According to PBEsol, Te (P3121) (remark: doubtful: it relaxed to a cell whose proportions differ from the given one's by over 8%) has a lowest ω_opt(Γ) (< 0 if imaginary) of 81.52 cm⁻¹.
At the mBEEF level, monoclinic SrCa2Te2Se (C2/m) (remark: doubtful: it includes the strain energy of another functional's geometry) shows an E_f of -2.0 eV atom⁻¹.
According to r²SCAN+D3(BJ), montroydite (HgO) (remark: doubtful: two programs disagree under rev-vdW-DF2) has a lattice thermal conductivity (κxx + κyy + κzz)/3 at 300 K of 4.124 W/(m K) and a mean phonon thermal conductivity κph at 300 K, excluding phonon-isotope scattering of 4.139 W/(m K).
According to HSE06, orthorhombic MgZr3N (Pmmm) (-1.2% uniaxial strain along [100]) has a calculated energy gap of 0.0 eV.